First-principles data

r2SCAN with HSE06 band edges + a polaron self-interaction correction predicts that interstitial Ru in ferroelectric LiTaO3 in R3c (remark: a lower state may be missing; less sure for a partly filled d or f shell; a charge may not be stable; the host's gap is unsure) has a transition level ε(2+/1+) measured from the VBM of 4.51 eV, a transition level ε(2+/1+) measured down from the CBM of 0.93 eV, a transition level ε(1+/0) measured from the VBM of 4.54 eV and a transition level ε(1+/0) measured down from the CBM of 0.90 eV.
rev-vdW-DF2 gives a 6-atom silver nucleus on the clean InP(110) surface (unreacted with the surface) (remark: the same calculation in r2SCAN+rVV10 missed its lab check; a larger cell may hold a lower, longer shape) an energy of the heaped or upright form less the flat-lying form of -0.13 eV.
r2SCAN with semicore states predicts that an O atom (bonded to 2 In and 1 Ga at 1.84 to 2.22 Å) in amorphous indium gallium zinc oxide with an atomic ratio of In:Ga:Zn = 2:2:1 (defect-free, quenched sample 3) (remark: such values missed their lab check; a learned potential made the glass) has a ¹⁷O C_Q of 5.53 MHz.
r2SCAN-D4//ωB97X-D3(BJ) predicts that gaseous ReCl3 (name: rhenium trichloride) (remark: not checked against measurements) has a vertical IE of 8.66 eV, an adiabatic ionization potential of 8.04 eV and a vertical EA of 2.35 eV.